TM predicts that Fe1 Sc2 Sn2 Tl4 (space group I4/mmm, no. 139) (remark: doubtful: the cell isn't fully relaxed) has a formation energy of -0.04 eV atom⁻¹. MACE-MPA-0 (machine-learned potential) predicts that Sr2RhAl (space group R3m) has a formation energy of -0.46 eV atom⁻¹. r²SCAN gives Mo5 V3 (space group Im3̄m, no. 229) a formation energy of -0.12 eV atom⁻¹. r²SCAN predicts that Ca1 In7 Mg1 Sr1 (space group P4̄m2, no. 115) has a formation energy of -0.37 eV atom⁻¹. rVV10 predicts that C2N2S4 (space group P21/c) has a formation energy of 0.25 eV atom⁻¹. r2SCAN+rVV10 gives Au1 W2 (space group C2/m, no. 12) a formation energy of 0.38 eV atom⁻¹. GGA-PBEsol gives Sc2PtAl4Si2 (space group I4/mmm) a formation energy of -0.67 eV atom⁻¹. optB86b-vdW predicts that Co3 Si1 (space group Pm3̄m, no. 221) (magnetic ordering: ferromagnetic) has a formation energy of -0.28 eV atom⁻¹. BEEF-vdW predicts that Ag1 La1 Sb1 (space group P6₃/mmc, no. 194) has a formation energy of -0.77 eV atom⁻¹. GGA-PBEsol gives Ge1 Si11 (space group P31m, no. 157) a formation energy of 0.01 eV atom⁻¹. GGA-PBEsol predicts that Ga4 N2 P1 Sb1 (space group Amm2, no. 38) has a formation energy of -0.04 eV atom⁻¹. HSE predicts that Cs2 O4 P1 Tl1 (space group Imm2, no. 44) has a formation energy of -2.02 eV atom⁻¹. r²SCAN gives P4 Pb2 Si1 Sn1 (space group I4̄, no. 82) a formation energy of 0.02 eV atom⁻¹. TM predicts that MnNi5Al (space group P4/mmm) (remark: not the ground state; doubtful: it includes the strain energy of another functional's geometry) has a formation energy of -0.02 eV atom⁻¹. MACE-MPA-0 (machine-learned potential) predicts that Cr1 N4 Nb1 V2 (space group Cmmm, no. 65) has a formation energy of -0.82 eV atom⁻¹. r²SCAN predicts that Fe1 O3 Pt1 (space group Cmmm, no. 65) has a formation energy of -0.94 eV atom⁻¹.